Calculated properties

At the rev-vdW-DF2 level, MeOH adsorbed on Ru(0001), with a quarter layer of O in hcp hollows (2×2) (coverage 0.99 per nm², intact) (remark: not checked against measurements) shows an adsorption energy (negative if bound) of -0.99 eV.

According to DD-PBE0 on HSE06 geometries, interstitial O in beta-Si3N4 (P63/m) (charge +1, spin 1/2, about C1 symmetry, nucleus: N with 3 Si at 1.71 to 1.75 Å, 2.7 Å from the atom with the most spin) has an isotropic ¹⁴N hyperfine coupling a of 5.26 MHz, an axial ¹⁴N hyperfine coupling b (A∥ = a + 2b) of 2.13 MHz, a quadrupole coupling eQVzz/h of ¹⁴N of -2.22 MHz and a net spin on the atom (in its Voronoi cell) of 0.036 electrons.

At the rev-vdW-DF2//r2SCAN+rVV10 level, the reaction O-H* + SiMe3(OMe) → O-SiMe3* + MeOH (SiMe3(OMe) = methoxytrimethylsilane) on a-Al2O3 with an OH site density of 7.2 sites/nm² (simulation cell cross-section 1.11 nm²) (remark: r2SCAN+rVV10 missed its lab check on barriers; crowded by its periodic images; one patch of a glass that a learned potential made; the slab has a lower form) shows an activation barrier (from the adsorbed state) of 1.37 eV and a transition-state energy (relative to the separated reactants) of 0.33 eV.

At the DD-RSH-CAM level, As on Be's site in wurtzite BeO (P63mc) shows a distance from the As atom to its nearest neighbour, O (charge -1) of 1.97 Å, a displacement of the As atom from the lattice site (charge -1) of 0.40 Å, a distance from the As atom to its nearest neighbour, O (charge -3) of 1.95 Å, a displacement of the As atom from the lattice site (charge -3) of 0.79 Å, a distance from the As atom to its nearest neighbour, Be (charge -5) of 2.16 Å and a displacement of the As atom from the lattice site (charge -5) of 0.36 Å.

At the HSE06 on r2SCAN+rVV10 geometries level, wurtzite GaN carrying Mg on the cation sublattice at 8.33% site occupancy and O on the anion sublattice at 8.33% site occupancy (zero stress, single Ga44Mg4N44O4 SQS, lowest-energy unconstrained switching path found, 48 f.u. reversed) (remark: not checked against measurements) shows a switching barrier of 98.7 meV per formula unit.

According to r2SCAN+rVV10 with PBEsol's Born charges and ε∞, SrTiO3 (perovskite, 4 f.u.) with Al-for-Ti substitution (×2) and O vacancy (×1) (lowest arrangement found, stress-free, space group P4/mmm, pseudocubic axes a ≤ b ≤ c, single domain at 0 K and fixed strain) (remark: this method missed its lab check; omits the quantum motion that keeps real SrTiO3 non-polar) has a mean static permittivity of 43.8, a static permittivity along a of 30.3, a static permittivity along b of 30.3 and a static permittivity along c of 70.9.

According to r2SCAN-D4//ωB97X-D3(BJ), electron-impact ion-pair formation from gas-phase RuBr4 giving RuBr3⁺ and Br⁻ (remark: not checked against measurements; a ground state's spin is unsure) has a thermochemical threshold energy at 0 K of 7.76 eV.

At the transition-state theory on optB88-vdW//r2SCAN+rVV10 level, the reaction HfCl4 → HfCl3* + Cl* at a full inhibitor layer of butylamine (bound by BuNH2 + OH* → C4H10N* + H2O; 4.2 per nm²) on amorphous HfO2 with 6.7 OH per nm² (1.19 nm² cell, gas at 10 Pa) (remark: not checked against measurements; from a constrained structure, not a true saddle; one patch of a glass that a learned potential made; other bonds change too; the product can fall back, so it assumes a further step that takes 1 s; with estimated vibrations) shows a log10 of the net rate per site in s⁻¹, ignoring competing reactions (150 °C) of 4.2, a log10 of the net rate per site in s⁻¹, ignoring competing reactions (250 °C) of 4.1 and a log10 of the net rate per site in s⁻¹, ignoring competing reactions (350 °C) of 2.7.

According to ωB97X-D3(BJ), gaseous Ru(allyl)Cl(CO)⁻ (doublet, anion of: (allyl)(carbonyl)chlororuthenium) has a Hirshfeld spin population on the Cl atom of 0.01 and a Hirshfeld spin population on the carbonyl ligand of -0.02.

According to r2SCAN on HSE06 geometries, the N-N pair (N_O–N_O) in c-In2O3 (charge +3, spin 1/2, about C1 symmetry, nucleus: In with 5 O at 2.08 to 2.17 Å, 2.75 Å from the atom with the most spin) (remark: the isotropic part lacks core polarization) has an isotropic ¹¹⁵In hyperfine coupling a of 33.6 MHz and an axial ¹¹⁵In hyperfine coupling b (A∥ = a + 2b) of 2.85 MHz.

According to optB88-vdW//rev-vdW-DF2, H2 on H-precovered Rh(111) (7.9 H/nm²) (cell cross-section 1.01 nm^2) (remark: the same calculation in rev-vdW-DF2 missed its lab check on clean surfaces; it may split as it lands) has a change in adsorption energy from the clean surface (positive if weaker) of 0.08 eV.

At the CCSD(T)//ωB97X-D3(BJ) level, the gas-phase ligand exchange TiF4 + SiH(CH3)3 → TiHF3 + SiF(CH3)3 (remark: not checked against measurements) shows a reaction enthalpy at 298 K of 39.6 kJ/mol.